Computed values

| Formula | Symmetry | Theory | Mean net atomic charge of Na from Bader analysis [e] | Mean net atomic charge of Y from Bader analysis [e] | Mean net atomic charge of B from Bader analysis [e] | Mean net atomic charge of H from Bader analysis [e] |
|---|---|---|---|---|---|---|
| NaY(BH4)4 | C2221 | r2SCAN meta-GGA | 0.90 | 2.11 | 1.77 | -0.63 |